Calculated properties

FeCo2NiB4 [Pm], -1% biaxial strain in the (010) plane by DFT (PBEsol) (remark: doubtful) → density of electronic states g(E) within roughly 0.2 eV on either side of the Fermi level 0.172 states/eV per atom
ReMoS4, sheet by PW91 → density of electronic states g(E) within roughly 0.2 eV on either side of the Fermi level 0.498 states/eV per atom
Ge (germanium), atomically thin sheet by WC → density of electronic states g(E) within roughly 0.2 eV on either side of the Fermi level 0.118 states/eV per atom
Zr₃CN [No. 148] by DFT (PBEsol) → density of electronic states g(E) within roughly 0.2 eV on either side of the Fermi level 0.726 states/eV per atom
In₂SrSi₂ [No. 99] by DFT (PBEsol) (remark: doubtful) → density of electronic states g(E) within roughly 0.2 eV on either side of the Fermi level 0.159 states/eV per atom
antifluorite dimagnesium plumbide by DFT (PBEsol) → density of electronic states g(E) within roughly 0.2 eV on either side of the Fermi level 0.095 states/eV per atom
ordered W₀.₅Mo₀.₅ [No. 123], on the lattice of WRu by RPBE → density of electronic states g(E) within roughly 0.2 eV on either side of the Fermi level 1.156 states/eV per atom, average v_F 4.927 10⁵ m/s
full-Heusler SnCo₂Ti, at 1.5 GPa by DFT (PBEsol) (remark: doubtful) → density of electronic states g(E) within roughly 0.2 eV on either side of the Fermi level 0.361 states/eV per atom
ScS (scandium monosulphide) [No. 225], on the lattice of SmS by DFT (PBEsol) → density of electronic states g(E) within roughly 0.2 eV on either side of the Fermi level 0.820 states/eV per atom, average v_F 5.052 10⁵ m/s
SnCs₂PCl [No. 187], on the lattice of Cs2TiPCl by revTPSS (remark: doubtful) → density of electronic states g(E) within roughly 0.2 eV on either side of the Fermi level 0.412 states/eV per atom
TaHfSi₂ [No. 166] by DFT (PBE) → density of electronic states g(E) within roughly 0.2 eV on either side of the Fermi level 0.542 states/eV per atom, average v_F 4.632 10⁵ m/s
ordered W₀.₅Mo₀.₅Co₃ [No. 187], +1.6% biaxial strain in the (11-20) plane by r2SCAN meta-GGA → density of electronic states g(E) within roughly 0.2 eV on either side of the Fermi level 0.631 states/eV per atom, spin polarization near the Fermi level -2.04 %, max. atomic spin moment m_s 1.072 μ_B
ScFeLa₂O₆ [No. 123], at 10 GPa by DFT (PBE) → density of electronic states g(E) within roughly 0.2 eV on either side of the Fermi level 0.385 states/eV per atom, spin polarization near the Fermi level -78.38 %
PbGeCTe, sheet, -1% biaxial strain in its plane by DFT (PBEsol) (remark: doubtful) → density of electronic states g(E) within roughly 0.2 eV on either side of the Fermi level 0.217 states/eV per atom
Al₄Mg [No. 139] by vdW-DF-cx (remark: doubtful) → density of electronic states g(E) within roughly 0.2 eV on either side of the Fermi level 0.389 states/eV per atom
B2 NiGa by RPBE → density of electronic states g(E) within roughly 0.2 eV on either side of the Fermi level 0.462 states/eV per atom, average v_F 6.959 10⁵ m/s